First-principles data

PBE0-D3(BJ)//ωB97X-D3(BJ) run on the gas-phase dissociative ionization e⁻ + [ZnF2]2 → ZnF2⁺ + ZnF2 + 2 e⁻ (remark: not checked against measurements) finished: 0 K thermochemical threshold energy = 14.43 eV
ωB97M-V//ωB97X-D3(BJ) run on gas-phase negative ion formation via e⁻ + Si2H4 → Si2H3 + H⁻, parent molecule: disilene (remark: not checked against measurements) finished: 0 K thermochemical threshold energy = 2.51 eV
PBE0-D3(BJ)//ωB97X-D3(BJ) run on the gas-phase ion-pair formation e⁻ + ZrEtCl2 → ZrCl2⁻ + C2H5⁺ + e⁻ (remark: not checked against measurements) finished: 0 K thermochemical threshold energy = 9.84 eV
B2GP-PLYP-D3(BJ)//ωB97X-D3(BJ) run on dissociative electron ionisation of an isolated TaHCl3 molecule giving neutral TaHCl2, Cl⁺ and 2 outgoing electrons (remark: not checked against measurements) finished: 0 K thermochemical threshold energy = 17.53 eV